First-principles data

Crystal, Space group, Functional, Result
Tl2PdBr3Cl, Amm2, r²SCAN+rVV10, nearest neighbours (Pd–Cl) 2.33 Å; nearest neighbours (Pd–Br) 2.44 Å; nearest neighbours (Tl–Cl) 3.24 Å
RbPbAsCl6, P312, r²SCAN+rVV10, nearest neighbours (As–Cl) 2.51 Å; nearest neighbours (Pb–Cl) 2.88 Å; nearest neighbours (Rb–Cl) 3.23 Å
MgRhAl3, Pnma, r2SCAN, nearest neighbours (Rh–Al) 2.50 Å; nearest neighbours (Mg–Rh) 2.76 Å
Mn2V3W(PO4)6, P1, r²SCAN+U, nearest neighbours (P–O) 1.49 Å; nearest neighbours (V–O) 1.92 Å; nearest neighbours (W–O) 1.92 Å; nearest neighbours (Mn–O) 2.17 Å
Ti3IrGa2, P4/mmm, r2SCAN, nearest neighbours (Ti–Ga) 2.71 Å; nearest neighbours (Ti–Ir) 2.72 Å
Rb4Cu3HgF12, Im-3m, r²SCAN+U, nearest neighbours (Cu–F) 1.92 Å; nearest neighbours (Hg–F) 2.28 Å; nearest neighbours (Rb–F) 2.97 Å
TlCuMnCl6, C2, r²SCAN+U+rVV10, nearest neighbours (Cu–Cl) 2.27 Å; nearest neighbours (Mn–Cl) 2.29 Å; nearest neighbours (Tl–Cl) 3.07 Å
Ti4MnRh, P4/mmm, r2SCAN, nearest neighbours (Ti–Mn) 2.61 Å; nearest neighbours (Ti–Rh) 2.67 Å
Ag2PbP2O7, P-1, r2SCAN, nearest neighbours (P–O) 1.51 Å; nearest neighbours (Ag–O) 2.30 Å; nearest neighbours (Pb–O) 2.34 Å
Ca6Pt3Ag, P21/m, r2SCAN, nearest neighbours (Ca–Pt) 2.83 Å; nearest neighbours (Pt–Ag) 2.86 Å; nearest neighbours (Pt–Pt) 2.89 Å
Cr2GeVSe6, R3, r2SCAN, nearest neighbours (Cr–Se) 2.51 Å; nearest neighbours (V–Se) 2.54 Å; nearest neighbours (Ge–Se) 2.61 Å
LiInPaSe3, P21/m, r²SCAN+rVV10, nearest neighbours (Li–Se) 2.54 Å; nearest neighbours (Pa–Se) 2.78 Å; nearest neighbours (In–Se) 3.30 Å
Zr2PtGe, P21/m, r2SCAN, nearest neighbours (Pt–Ge) 2.63 Å; nearest neighbours (Zr–Pt) 2.75 Å; nearest neighbours (Zr–Ge) 2.79 Å
YSc2ZrS4, P2/m, r2SCAN, nearest neighbours (Sc–S) 2.58 Å; nearest neighbours (Zr–S) 2.67 Å; nearest neighbours (Y–S) 2.71 Å
Rb2AgEuCl6, Fm-3m, r²SCAN+rVV10, nearest neighbours (Ag–Cl) 2.63 Å; nearest neighbours (Eu–Cl) 2.68 Å; nearest neighbours (Rb–Cl) 3.75 Å
Pb2ScInBr8, P2/m, r²SCAN+rVV10, nearest neighbours (Sc–Br) 2.64 Å; nearest neighbours (Pb–Br) 2.94 Å; nearest neighbours (In–Br) 3.13 Å
La3Y2Sn3, P63/mcm, r2SCAN, nearest neighbours (La–Sn) 3.23 Å; nearest neighbours (Y–Sn) 3.35 Å
Mg8AuZn2, C2/m, r2SCAN, nearest neighbours (Mg–Au) 2.74 Å; nearest neighbours (Mg–Zn) 2.74 Å
Zr3Rh2CuAl3, P-62m, r2SCAN, nearest neighbours (Cu–Al) 2.49 Å; nearest neighbours (Rh–Al) 2.73 Å; nearest neighbours (Zr–Rh) 2.77 Å
Na4Ce3PmS8, R-3m, r2SCAN, nearest neighbours (Pm–S) 2.84 Å; nearest neighbours (Ce–S) 2.86 Å; nearest neighbours (Na–S) 2.96 Å
MgAl2O4, Imma, r2SCAN, nearest neighbours (Al–O) 1.78 Å; nearest neighbours (Mg–O) 2.01 Å
Co2VSi, Fm-3m, r2SCAN, nearest neighbours (Co–Si) 2.44 Å; nearest neighbours (Co–V) 2.44 Å
MgPd2Ga5, Immm, r2SCAN, nearest neighbours (Pd–Ga) 2.50 Å; nearest neighbours (Mg–Pd) 2.85 Å
BaNiIr2, R3m, r2SCAN, nearest neighbours (Ir–Ir) 2.51 Å; nearest neighbours (Ni–Ir) 2.53 Å; nearest neighbours (Ba–Ni) 3.01 Å
LaRu2Ga2, I4/mmm, r2SCAN, nearest neighbours (Ru–Ru) 2.35 Å; nearest neighbours (Ru–Ga) 2.56 Å; nearest neighbours (La–Ru) 3.28 Å
V4Mn3Fe, Pmmm, r2SCAN, nearest neighbours (V–Fe) 2.56 Å; nearest neighbours (V–Mn) 2.58 Å
C4O4N4Cl2, P21/c, r²SCAN+rVV10, nearest neighbours (O–N) 1.21 Å; nearest neighbours (C–N) 1.31 Å; nearest neighbours (C–Cl) 1.69 Å
TiNi9Si2, P4/mmm, r2SCAN, nearest neighbours (Ni–Ni) 2.44 Å; nearest neighbours (Ni–Si) 2.44 Å; nearest neighbours (Ti–Ni) 2.48 Å
ScRuCuIn, Pmmm, r2SCAN, nearest neighbours (Cu–In) 2.71 Å; nearest neighbours (Sc–Ru) 2.71 Å
half-Heusler NiZnSb, -, r2SCAN, nearest neighbours (Ni–Sb) 2.55 Å; nearest neighbours (Ni–Zn) 2.55 Å
RbMgMnTe3, P21/m, r²SCAN+rVV10, nearest neighbours (Mn–Te) 2.74 Å; nearest neighbours (Mg–Te) 2.75 Å; nearest neighbours (Rb–Te) 3.63 Å
HgV4O10, C2/m, r²SCAN+U, nearest neighbours (V–O) 1.59 Å; nearest neighbours (Hg–O) 2.12 Å